First-principles data

PBEsol+DMFT at 600 K, paramagnetic predicts that V2(PO4)F in I41/amd (double counting: following, bands: pbesol, kelvin: 600) has a calculated energy gap of the paramagnetic state from dynamical mean-field theory of 3.9 eV, a largest persistent on-site moment along one axis in the paramagnetic DMFT solution of 2.95 μ_B and a maximum DMFT instantaneous local moment √⟨m_z²⟩ of 2.99 μ_B.
r2SCAN predicts that the (105) surface of GdCo2Ga2 in I4/mmm has a work function φ of 3.58 eV.
r2SCAN gives monoclinic Mo1 N5 W2 in #8 an average volume per atom of 10.4 Å3/atom.
r2SCAN gives Mn3InAl5 in P4/nmm a calculated density of 5.01 g/cm³, a formation energy ΔE<sub>cp</sub> relative to the most competing phases of 86 meV/atom, a cohesive energy of 3.50 eV per atom and a density of states at the Fermi energy of 0.33 per eV per atom.
r²SCAN+U+rVV10 gives Mg2SnGeO6 in R3 (no spin) a heat of formation of -2.41 eV per atom.
r2SCAN gives monoclinic N4 Si1 Zr2 in #14 a net magnetization of 0.00 μB per atom.
r2SCAN predicts that monoclinic Cs1 Fe1 O2 in #4 has a net magnetization of 0.00 μB per atom.
r2SCAN predicts that triclinic Cl3 O3 P1 Sn1 in #2 has a V<sub>avg</sub> (vs. Li, lower cutoff 1.5 V) of 2.74 V, a Li storage capacity down to 1.5 V of 463 mAh/g, a volume change on Li uptake down to 1.5 V of 15 % and a capacity fraction attributable to Sn if fully reduced of 76 %.